Simulation summary

We ran HSE06 on AsGa₄PSb₂ (#25) and found that its cell volume per atom is 25.1 A^3/atom.

We ran r²SCAN on Al₂Hf₃Ta (#164) and found that its crystal density is 11.25 g/cm³, its mean nearest-neighbour (NN) spacing is 2.805 angstrom and its average distance from Ta to its 14 nearest neighbors is 3.066 angstrom.

We ran r²SCAN on Cu2ZnGeTe4 (I-4) (+2% uniaxial strain along [100]) and found that its cell volume per atom is 27.3 A^3/atom.

We ran PET-OMAD-S (machine-learned potential) on Al₃AsN₂ (#156) (remark: without LO-TO splitting) and found that its highest optical phonon frequency at Γ is 684 1/cm.

We ran HSE06 on AsCa₂NSr (#123) (lattice fixed to that of SrCa₂NSb) and found that its theoretical minimum direct band gap is 1.016 eV.

When Ru₂VZr (#123) is calculated with vdW-DF, the density of states N(E) averaged over approximately EF ± 0.4 eV is 1.163 states/eV per atom, the spin polarization P close to the Fermi level is 46.32 % and the largest atomic spin magnetic moment is 0.856 μ_B.

We ran PBEsol on AsCu₃Se₂Te₂ (#5) (+2% [001] uniaxial strain) and found that its lowest zone-center optical phonon frequency (negative if imaginary) is 55.83 1/cm.

We ran r²SCAN+SOC on AlAs₂Ga₂InP₂ (#8) and found that its theoretical minimum direct band gap is 1.338 eV.